* SrIn$_{2}$O$_{4}$ (Fd$\bar{3}$m): DD-r2SCANH computed width of the largest electronic gap close to E$_{F}$ 4.423 eV, computed ε(lowest unoccupied) − ε(highest occupied) 4.423 eV; vs experimental value: SrIn2O4 (tunnel structure, Pnma): band gap = 3.6 eV
* ZrPd14Au (P4/mmm), neutral O interstitial, 32-atom cell: r2SCAN meta-GGA density of states N(E) averaged over approximately E$_{F}$ ± 0.4 eV 1.078 states/eV per atom
* RbLiWO$_{4}$ (I$\bar{4}$), (100) face, 14.4 Å film: MACE-MPA-0 (machine-learned potential) surface energy 0.35 J m⁻²
* Mn2Rh6B (Fm-3m), (111) surface, 4.5 Å film: HSE06 hybrid DFT net magnetization 1.52 μ_B/atom